Simulation summary

B3LYP-D4/C-PCM with 12 explicit outer waters run on [Fe(CH4N2S)(H2O)5]3+ in water, octahedral, sextet, ligand bound by 1 S; ligand, in any protonation state: thiourea finished: ⟨r(Fe–S_lig)⟩ = 2.388 Å, mean iron–oxygen distance for inner-sphere water ligands = 2.073 Å, number of hydrogen bonds accepted from the solute by outer-shell water molecules = 12, number of H-bonds accepted by the solute from the outer waters = 2
rev-vdW-DF2 run on TiHNF(a) → TiHF(a) + N(a) step on the TiN(100) slab with a terminating layer of N and Ti atoms (remark: this method puts whole depositions too far uphill) finished: reaction energy for separately adsorbed reactants and products = 2.79 eV
CCSD(T)//ωB97X-D3(BJ) run on gas-phase fragmentation of SiCl2(OSiH3) into separated SiH3O⁺ (isomerized) and SiCl2⁻ ions by inelastic electron scattering (remark: not checked against measurements) finished: thermochemical reaction threshold ΔE(0 K) = 8.83 eV
GGA-PBEsol run on TiO2:Y,Cl (rutile, 2 Y_Ti + 2 Cl_O in 8 f.u.), lowest arrangement found, stress-free, space group Imma, the ideal rutile cell's axes a ≤ b (remark: the same calculation in PBEsol on the r2SCAN+rVV10 structure missed its lab check) finished: ε∞ along a = 6.00, ion-clamped dielectric constant along b = 6.00, optical dielectric constant along the c axis = 6.44
rev-vdW-DF2 run on O_Nb defect 2.2 Å below the Nb(110) surface, O relaxes off the site (remark: metastable, as a structure with a displaced host atom lies lower) finished: height of O relative to the top atomic plane of the clean surface = -3.33 Å, O off-centering distance = 1.49 Å, d_min(O–Nb) = 2.12 Å, Bader effective charge of O = -1.28 e, largest shift in a host atom's position = 0.31 Å
LAK on r²SCAN geometries run on non-crystalline In–Ga–Zn oxide with [In]:[Ga]:[Zn] = 1:1:4, Zn atom (bonded to 4 O; 3.91 Å from the defect) at an O vacancy holding one H (charge -1; as H on metal; the missing O was bonded to 4 Zn; nearest metals Zn at 1.1 Å, Zn at 1.6 Å, Zn at 2.2 Å, Zn at 3.2 Å and Zn at 3.3 Å) (remark: such values missed their lab check; a learned potential made the glass; metals trap two of the electrons, and in HSE06 such forms are almost never as stable as charge +1; includes a lasting rearrangement of the glass; the sign means little, as η is near 1) finished: C_Q (e²qQ/h) of ⁶⁷Zn = -29.9 MHz
r²SCAN run on non-crystalline In–Ga–Zn oxide with [In]:[Ga]:[Zn] = 1:4:1, Ga atom (bonded to 5 O; 3.51 Å from the defect) at interstitial H (charge -1; as a hydroxyl; nearest metals Ga at 2.6 Å, In at 2.7 Å, In at 2.8 Å, In at 2.9 Å and Zn at 2.9 Å) (remark: not checked against measurements; a learned potential made the glass; metals trap two of the electrons, and in HSE06 such forms are almost never as stable as charge +1; includes a lasting rearrangement of the glass; without the cell's charged background, about 0.2 eV higher per unit of positive charge; with the core hole its sign may differ) finished: initial-state Ga 1s core-level binding energy shift relative to the Ga average in the defect-free film = 0.15 eV, change in the atom's initial-state Ga 1s binding energy on introducing the defect = -0.11 eV
optB88-vdW//rev-vdW-DF2 run on reaction cyclo[CH2CH2CH2CH2CH2CH2]* → cyclo[CH2CH2CH2CH2CH2CH]* + H* on Mo/N-terminated β-Mo2N(001) (remark: the same calculation in rev-vdW-DF2 missed its lab check) finished: transition-state energy relative to the adsorbed reactant = 0.80 eV, ETS relative to the gas-phase reactant = 0.01 eV
HSE06//r²SCAN+rVV10 run on initially bare α-Al2O3(0001), after replacing 5.1 O per nm² by 2 F each, reaction O(surface) + 2 HF(g) → 2 F(surface) + H2O(g), 1.37 nm² cell (remark: not checked against measurements) finished: integral reaction energy at this coverage, averaged from zero coverage = -2.41 eV, mean ΔE_rxn from 2.9 nm⁻² up to this coverage = -2.01 eV
transition-state theory on r²SCAN+rVV10 run on clean (110) facet of Mo, H2 adsorbed on a full inhibitor layer of ethanol (bound by EtOH → C2H5O* + ½ H2; 5.9 per nm²), 1.54 nm² cell, gas at 10 Pa (remark: this method missed its lab check on layers' densities and losses; the reference surface relaxed to a lower form) finished: log10(θ) at adsorption-desorption equilibrium for the intact molecule, 250 °C, reactions ignored = -6.9
r²SCAN+rVV10 run on originally adsorbate-free (111) facet of bixbyite Y2O3 after an uptake of 0.5 HF per nm², 1.94 nm² cell finished: change in vacuum level on surface modification, aligned to the potential in the slab interior = -0.15 eV
ωB97M-V//ωB97X-D3(BJ) run on reaction MoCl5(g) + SiHCl3(g) → Mo(SiCl3)Cl4(g) + HCl(g) (remark: not checked against measurements) finished: activation enthalpy at 298 K relative to the separated reactants on the doublet surface = 106.1 kJ/mol
RPBE on r²SCAN geometries run on Cu interstitial in a-Ru80P20, relaxed from the largest voids, mean over sites (remark: the same calculation in r2SCAN missed its lab check; a learned potential made the glass; other atoms move most in some hops; single hops understate the barrier to diffusion) finished: minimum migration energy for one hop = 0.94 eV
r²SCAN+rVV10 run on NH2-terminated α-cristobalite SiO2(101) (4.9 NH2/nm²), band of the twist of CH2 bonded to C and N (3 modes per cell) at the reacting site after the step N-H* + Hf(NEtMe)4 → N-Hf(NEtMe)3* + HNEtMe, 1.6 nm² cell (remark: not checked against measurements; one of several forms of this termination; the product may have lower forms) finished: per-cell infrared absorption intensity for light polarized normal to the surface = 14 km/mol
r²SCAN+rVV10 run on Mo(NMe2)4 adsorbed on diamond(100)-(2×1), with one H on each dimer atom, coverage 0.99 per nm², intact finished: net Bader charge of the adsorbate = -0.01 e, E_vac(after adsorption) − E_vac(before adsorption) = -0.07 eV
LAK on r²SCAN geometries run on amorphous InGaZnO4 generated with a cooling rate of 270 K/ps, O atom (bonded to 1 In, 1 Ga and 2 Zn; 3.64 Å from the defect) at interstitial H (charge +1; as a hydroxyl; nearest metals Ga at 2.4 Å, In at 2.6 Å, In at 2.8 Å, Zn at 2.9 Å and Ga at 3.1 Å) (remark: such values missed their lab check; a learned potential made the glass) finished: oxygen-17 quadrupolar coupling C_Q = 3.98 MHz
r²SCAN+rVV10 run on wurtzite Al0.67Sc0.33N alloyed with Zn and Ti at 8.33% and 8.33% of the cation sites, respectively, stress-free, one quasi-random Al24Sc16Ti4Zn4N48 cell, single domain finished: elastic stiffness coefficient C33, clamped-ion contribution = 343 GPa
rev-vdW-DF2 run on dmap adsorbed on Ni/Si-terminated NiSi(111) precovered with 7.8 O per nm², 1.16 nm² cell, dmap: 1-dimethylamino-2-propoxide (remark: this method missed its lab check on clean surfaces; the surface itself rearranges; the layer rearranges into a lower form than its reference; the layer has a lower arrangement that the search missed; the search may have missed a lower arrangement of the layer) finished: formation energy w.r.t. CH4(g) + H2O(g) + NH3(g) + H2(g) = 2.55 eV, change in adsorption energy relative to the clean surface (positive = weaker binding) = 0.16 eV
ωB97M-V//r²SCAN+rVV10 run on F-covered bixbyite In2O3(111) with 3.4 F atoms per nm², reaction In* + 3 F* + 3 Si(CH3)3(OCH3)(g) → In vacancy + In(OCH3)3(g) + 3 SiF(CH3)3(g) at a top In atom (originally bonded to 3 O and 3 F), 1.78 nm² cell (remark: r2SCAN+rVV10 missed its lab check on which materials etch) finished: overall reaction energy, normalized per atom removed = 6.21 eV
B2GP-PLYP-D3(BJ)//ωB97X-D3(BJ) run on gas-phase dissociative ionization e⁻ + Rh(CO)(CNMe) → Rh(CO) + CNMe⁺ + 2 e⁻, CNMe: methyl isocyanide (remark: not checked against measurements) finished: thermochemical reaction threshold ΔE(0 K) = 13.19 eV
rev-vdW-DF2//PBE0-D3(BJ) run on gas-phase reaction SiI3N(CH3)2 → CH3NCH2 + SiHI3 (remark: the same calculation in ωB97M-V missed its lab check on main-group barriers) finished: one-step enthalpy of activation, 298 K = 259.0 kJ/mol
B2GP-PLYP-D3(BJ)//ωB97X-D3(BJ) run on the gas-phase dissociative electron attachment e⁻ + YCp2 → YCp⁻ + Cp (remark: not checked against measurements) finished: thermochemical reaction threshold ΔE(0 K) = 3.95 eV
r²SCAN run on interstitial H at the Σ7 (321)[-111] symmetric tilt grain boundary in CsCl-type RuAl, 1.0 solute atoms per nm² (remark: not checked against measurements) finished: segregation energy from the same sort of site in bulk RuAl (negative if bound) at the most stable site = -0.45 eV
scalar-relativistic Hartree-Fock run on free pair of neutral niobium and hafnium atoms, lowest electronic state found, spin-unrestricted (remark: unlike r2SCAN's) finished: number of unpaired electrons (nα − nβ) at r = 1.5 Å = 3, number of unpaired electrons (nα − nβ) at r = 1.6 Å = 3, number of unpaired electrons (nα − nβ) at r = 1.8 Å = 3